formula & case & functional & remark & result \\
\hline
single Ti atom adsorbed on monolayer WSe$_2$ & unreacted with the surface & r²SCAN+rVV10 & this method missed its lab check & binding energy against the free atom (positive if bound) 1.54 eV \\
GaN (wurtzite), In content 33.3% of cation sites & (0001)-oriented film at 0% biaxial strain, single Ga$_{32}$In$_{16}$N$_{48}$ special quasirandom structure & HSE06 on r²SCAN+rVV10 geometries & this method missed its lab check & calculated band gap (counting any defect levels) 2.11 eV \\